| formula | system | theory | remark | result |
|---|---|---|---|---|
| AlN(10-10) fully covered with Al–NH2 and N–H groups (one adsorbate per top-layer Al or N) | band of the torsion of CH3 bonded to N (mixed with the torsion of CH3 bonded to C; one mode per cell) at the reacting site after the step N-H* + Hf(NEtMe)4 → N-Hf(NEtMe)3* + HNEtMe, 0.9 nm² cell | PBEsol | not checked against measurements; the product may have lower forms; less sure, as it couples to atoms that were held | out-of-plane IR intensity per cell 0.4 km/mol |
| a parallel bilayer of CdI2-type CaCl2 on InSe in AbbA CaB stacking | sites lettered from the bottom, anions in capitals, strained to a common lattice | LDA | not checked against measurements | ΔE_stack (reference: AbbA BcA) -7.59 meV per unit cell; perpendicular distance between facing atomic planes of neighbouring layers 2.843 Å; out-of-plane potential difference (top minus bottom, in vacuum) 64.4 mV; interlayer shear frequency ωS in the rigid-layer model 21.2 cm^-1; layer-breathing mode (LBM) frequency for rigid layers 33.5 cm^-1 |